rhombohedral Y2Mn3Ge (R-3m, no. 166) | r2SCAN | formation energy per atom -0.31 eV atom⁻¹
monoclinic SrRh2Se4 (P2/c, no. 13) | r2SCAN | formation energy per atom -1.01 eV atom⁻¹
tetragonal In2N (P42/nmc, no. 137) | r2SCAN | formation energy per atom 0.20 eV atom⁻¹
orthorhombic BiTaCl8 (Pnma, no. 62) | rev-vdW-DF2 | formation energy per atom -1.31 eV atom⁻¹
monoclinic Mg3ScN3 (P2/m, no. 10) | r2SCAN | formation energy per atom -1.17 eV atom⁻¹
trigonal Ga2GeSb (P3m1, no. 156) | r²SCAN+rVV10 | formation energy per atom -0.04 eV atom⁻¹
triclinic Tl4TiO4 (P-1, no. 2) | r2SCAN | formation energy per atom -1.56 eV atom⁻¹
monoclinic Mg3InN3 (P2/m, no. 10) | r2SCAN | formation energy per atom -0.61 eV atom⁻¹
monoclinic La4Co5Ru (C2/m, no. 12) | r2SCAN | formation energy per atom -0.07 eV atom⁻¹
orthorhombic GaS2 (Ima2, no. 46) | r²SCAN+rVV10 | formation energy per atom -0.65 eV atom⁻¹
tetragonal YNi9In2 (P4/mbm, no. 127) | r2SCAN | formation energy per atom -0.22 eV atom⁻¹
TaMnB2 (Pnma) | r2SCAN | formation energy per atom -0.57 eV atom⁻¹
orthorhombic SrRh2Ge4 (Pnma, no. 62) | r2SCAN | formation energy per atom -0.50 eV atom⁻¹
monoclinic silver selenite (Ag2SeO3) (P21/c, no. 14) | HSE06 | formation energy per atom -0.49 eV atom⁻¹; vs experiment: formation enthalpy -365.44 kJ/mol, or -0.63126 eV/atom
Ca2CuCoN2 (Pmmm) | r2SCAN | formation energy per atom -0.68 eV atom⁻¹
rhombohedral Ti2Mn3Fe (R-3m, no. 166) | r2SCAN | formation energy per atom -0.10 eV atom⁻¹